DFT results

1. Al2 Au2 La1 Zn1 (11-20) (P-3m1), 8.8 Å slab: HSE06 work function 3.97 eV
2. Sc3Zr (P63/mmc), (0001) surface, 10.1 Å film: HSE06 work function 3.70 eV
3. Al4 Au1 Sc5 (110) (P4/mmm), 4.8 Å slab: PBEsol work function 3.36 eV
4. Ba1 Ca1 Cu1 O3 (100) (C2/m), 6.2 Å slab: PBEsol (remark: doubtful) work function 2.04 eV
5. B2 VTc (110), 6.3 Å slab: HSE06 work function 4.81 eV
6. Sr1 Tl3, (111) thin film, thickness ~8 Å, Ca replacing the outermost Sr atoms: HSE06 work function 3.48 eV
7. Ba1 Bi1 Li1 (11-20) (P6<sub>3</sub>/mmc), 7.5 Å slab: PBEsol work function 3.32 eV
8. Nb4GaGe (P4/mcc), (101) surface, 8.0 Å film: r2SCAN work function 3.91 eV
9. ScHfRhZn (P4mm), (110) surface, 4.6 Å film: LDA work function 3.51 eV
10. Al1 N1 Ni1 O1 (101) (P4/nmm), 15.6 Å slab: PBEsol work function 4.19 eV
11. Ca1 La1 Zn1 (100) (I4mm), 9.0 Å slab: r2SCAN+SOC work function 3.02 eV
12. Mg3 Rh2 Zn4 (100) (C2/m), 12.5 Å slab: PBEsol work function 3.87 eV
13. La4 Mg3 Y1 (110) (P4/mmm), 8.2 Å slab: HSE06 work function 3.03 eV
14. Ag6 Au5 Sn1 (001) (Immm), 12.3 Å slab: HSE06 work function 4.36 eV
15. F1 O4 Rb3 (100) (I4/mmm), 4.0 Å slab: r2SCAN+D3(BJ) work function 3.70 eV
16. Ta3WRu2, (101) film, about 9 Å thick ({310} on the underlying cubic axes), with Cu for the outermost Ru: r2SCAN work function 4.55 eV
17. Al1 Ba1 Sr1 Zn1 (11-20) (R3m), 8.9 Å slab: HSE06 work function 2.81 eV
18. TaRu2 (I41/amd), (001) surface, 12.0 Å film: HSEsol (remark: doubtful) work function 5.10 eV
19. Hf1 Mo1 Se8 Sn2 (C2/m), freestanding sheet, 2 layers thick: r2SCAN+rVV10 (remark: not the ground state) work function 6.02 eV
20. Mo1 Ti5 Zn4 (110) (P4/mmm), 6.7 Å slab: HSE06 work function 4.41 eV
21. Co1 Fe3 Ni3 (11-20) (R3m), 6.2 Å slab: r2SCAN work function 4.07 eV
22. Ag1 Sn4 (101) (P4/nbm), 8.8 Å slab: HSE06 work function 4.13 eV
23. Zr2Ta3Ge4 (P21/c), (010) surface, 10.4 Å film: HSEsol work function 3.66 eV
24. Al2 Ca3 Ge4 (110) (C2/m), 7.7 Å slab: r2SCAN work function 3.39 eV
25. Sr2PtI (P21/m), (010) surface, 8.9 Å film: HSE06 work function 2.38 eV
26. Hf1 Nb2 Si2 (100) (P4/mbm), 3.4 Å slab: HISS+SOC work function 4.03 eV
27. Ca1 Mg2 Zn9 (100) (C2/m), 4.2 Å slab: optB88-vdW work function 3.22 eV
28. FeIr2Ni8 (C2/m), (001) surface, 10.9 Å film: PBEsol work function 4.79 eV
29. Au1 C2 Ti4 Zn1 (11-20) (P-6m2), 7.6 Å slab: r2SCAN work function 3.41 eV
30. Ag1 W5, (010) thin film, around 14 Å thick, {100} surface in the parent cubic setting: HSE06 work function 4.32 eV
31. Ba3 Pd4 Zn4 (001) (I-43m), 7.9 Å slab: LDA work function 3.96 eV
32. CaAu2Si2 (I4/mmm), (100) surface, 12.9 Å film: TM work function 4.28 eV